Computed values

* alpha-V2O5 (Pmmn), (100) face, 3.5 Å thick layer: DFT (LDA) (remark: doubtful: it includes the strain energy of another functional's geometry) surface energy per unit area 0.58 J/m^2
* CoVAs (Pnma), (001) face, 10.3 Å thick layer: DFT (LDA) (remark: doubtful: it includes the strain energy of another functional's geometry) surface energy per unit area 2.52 J/m^2
* Nb2TaSc3C6 (C2/m), (010) face, 14.3 Å thick layer: DFT-r2SCAN electronic DOS in a window of about ±0.2 eV centered on the Fermi energy 0.229 states/eV per atom
* In2Cs2As2O (C2/m), (010) face, 10.8 Å thick layer: DFT-HSE06 calculated VBM–CBM gap 1.48 eV
* GaPd6W (P4/mmm): DFT-r2SCAN calculated VBM–CBM gap 0.00 eV
* Sn2ZnCd3O8 (Imm2), point defect Al_Sn, site fraction 1/4: WC (remark: doubtful: the run may have ended in a false, metastable or unconverged electronic or spin state) total magnetization of the cell 0.002 μ_B, largest single-site spin moment (m_max) 0.001 μ_B
* Ba4AgAuO6 (Cmcm), S substituting for O (site 3 of 3), 1 in 12: DFT-HSE06 (remark: doubtful: it includes the strain energy of another functional's geometry) energy of substitution 1.05 eV
* VTi4Zr2N7 (Imm2): DFT (LDA) (remark: doubtful: it includes the strain energy of another functional's geometry) heat of formation -2.26 eV atom⁻¹
* β-Ta2N, point defect Ru_Ta, site fraction 1/18: DFT-HSE06 electronic DOS in a window of about ±0.4 eV centered on the Fermi energy 0.316 states/eV per atom
* PbCa2Br6 (P-31m), (10-10) face, 18.9 Å thick layer: DFT-r2SCAN surface energy per unit area 0.36 J/m^2
* ZrPt4S5Se5 (Cm), sheet, 2 layers: HISS+SOC (remark: doubtful) IP 6.31 eV
* Ni4HfP2 (P42/mnm): AM05 electronic DOS in a window of about ±0.4 eV centered on the Fermi energy 0.674 states/eV per atom